Calculated properties

Crystal; Symmetry; Method; Result
triclinic C6H9N3S; P-1; r2SCAN+rVV10; "average Bader charge of C 0.27 e; average Bader charge of H 0.15 e; average Bader charge of N -1.00 e; average Bader charge of S 0.02 e"
La5Mg8Ge8; C2/m; r2SCAN; "average Bader charge of La 1.43 e; average Bader charge of Mg 1.50 e; average Bader charge of Ge -2.39 e"
Sc3OsAl3Si2; P-62m; r2SCAN; "average Bader charge of Sc 1.55 e; average Bader charge of Os -4.62 e; average Bader charge of Al 1.64 e; average Bader charge of Si -2.48 e"
Ca2MnPt2; Immm; r2SCAN; "average Bader charge of Ca 1.37 e; average Bader charge of Mn 0.45 e; average Bader charge of Pt -1.59 e"
monoclinic In1 Mg5 Sc4; C2/m; r2SCAN; "average Bader charge of Sc 1.04 e; average Bader charge of Mg -0.28 e; average Bader charge of In -2.72 e"
rhombohedral KIO3; R3m; r2SCAN; "average Bader charge of K 0.89 e; average Bader charge of I 2.68 e; average Bader charge of O -1.19 e"
tetragonal Al1 Ca2 Cu3 Ga4; P-4m2; r2SCAN; "average Bader charge of Ca 1.39 e; average Bader charge of Cu -0.58 e; average Bader charge of Ga -0.57 e; average Bader charge of Al 1.23 e"
NiFe(PO4)2; P21/m; r2SCAN+U; "average Bader charge of Ni 1.56 e; average Bader charge of Fe 2.03 e; average Bader charge of P 3.87 e; average Bader charge of O -1.42 e"
Hf4CuAg; P4/mmm; r2SCAN; "average Bader charge of Cu -1.24 e; average Bader charge of Ag -1.16 e"
BaMgAgZn2; Imm2; r2SCAN; "average Bader charge of Ba 1.20 e; average Bader charge of Mg 1.33 e; average Bader charge of Ag -1.17 e; average Bader charge of Zn -0.68 e"
trigonal Cr2 Mn3 V4; P-3m1; r2SCAN; "average Bader charge of V 0.53 e; average Bader charge of Cr -0.20 e; average Bader charge of Mn -0.58 e"
cubic In1 Mg1 Pd1 Sc1; F-43m; r2SCAN; "average Bader charge of Sc 1.39 e; average Bader charge of Mg 1.47 e; average Bader charge of Pd -1.80 e; average Bader charge of In -1.05 e"
Sr3LaAg4; P4/mmm; r2SCAN; "average Bader charge of Sr 1.29 e; average Bader charge of La 1.34 e; average Bader charge of Ag -1.30 e"
Au2Zn4Sn; P42/mnm; r2SCAN; "average Bader charge of Au -0.89 e; average Bader charge of Zn 0.33 e; average Bader charge of Sn 0.45 e"
orthorhombic Si2 Te2 Zr5; Cmce; r2SCAN; "average Bader charge of Zr 1.25 e; average Bader charge of Si -1.75 e; average Bader charge of Te -1.37 e"
monoclinic Cr1 Eu1 H1 O5; P2_1/c; r2SCAN; "average Bader charge of Eu 2.22 e; average Bader charge of Cr 2.22 e; average Bader charge of O -1.01 e; average Bader charge of H 0.60 e"
hexagonal In2 Pd3 Sr1; P6/mmm; r2SCAN; "average Bader charge of Sr 1.41 e; average Bader charge of Pd -0.68 e; average Bader charge of In 0.31 e"
LaGa(PO4)2; P-3; r2SCAN; "average Bader charge of La 2.30 e; average Bader charge of Ga 2.14 e; average Bader charge of P 3.89 e; average Bader charge of O -1.53 e"
orthorhombic Ni1 Pd1 V1; Pmmm; r2SCAN; "average Bader charge of V 1.09 e; average Bader charge of Ni -0.37 e; average Bader charge of Pd -0.73 e"
monoclinic Cr1 O1 Se2 Y1; C2/m; r2SCAN; "average Bader charge of Y 2.12 e; average Bader charge of Cr 1.35 e; average Bader charge of O -1.39 e; average Bader charge of Se -1.04 e"
C14H15NO; P-1; r2SCAN+rVV10; "average Bader charge of C 0.11 e; average Bader charge of H 0.04 e; average Bader charge of O -1.14 e; average Bader charge of N -1.05 e"
monoclinic Ce2 Na3 S6 Y1; C2/m; r2SCAN; "average Bader charge of Na 0.87 e; average Bader charge of Ce 1.88 e; average Bader charge of Y 2.04 e; average Bader charge of S -1.40 e"
hexagonal Al3 Ir1 Zr2; P6_3/mmc; r2SCAN; "average Bader charge of Zr 1.23 e; average Bader charge of Ir -4.38 e; average Bader charge of Al 0.64 e"
Ag3SbS3; P21/c; r2SCAN; "average Bader charge of Ag 0.39 e; average Bader charge of Sb 1.21 e; average Bader charge of S -0.80 e"
triclinic Mg1 S10 Ti5; P-1; r2SCAN; "average Bader charge of Mg 1.71 e; average Bader charge of Ti 1.81 e; average Bader charge of S -1.08 e"
monoclinic Co2 In4 Sn1 Zr4; P2/m; r2SCAN; "average Bader charge of Zr 1.28 e; average Bader charge of Co -1.22 e; average Bader charge of In -0.51 e; average Bader charge of Sn -0.65 e"
trigonal Bi1 Hf1 O6 Sb1; P-31c; r2SCAN; "average Bader charge of Bi 2.10 e; average Bader charge of Hf 2.71 e; average Bader charge of Sb 3.05 e; average Bader charge of O -1.31 e"
FePt2; Cmcm; r2SCAN; "average Bader charge of Fe 0.92 e; average Bader charge of Pt -0.46 e"
cubic Ir7 Mn1; Fm-3m; r2SCAN; "average Bader charge of Mn 1.06 e; average Bader charge of Ir -0.15 e"
orthorhombic ordered SnAs0.5P0.5; Amm2; r2SCAN; "average Bader charge of Sn 0.80 e; average Bader charge of As -0.73 e; average Bader charge of P -0.88 e"
tetragonal Bi1 In1 Sn2; P4/mmm; r2SCAN+rVV10; "average Bader charge of In 0.15 e; average Bader charge of Sn 0.01 e; average Bader charge of Bi -0.18 e"
Sc4Pd5Cu; P4/mmm; r2SCAN; "average Bader charge of Sc 1.60 e; average Bader charge of Pd -1.29 e; average Bader charge of Cu 0.05 e"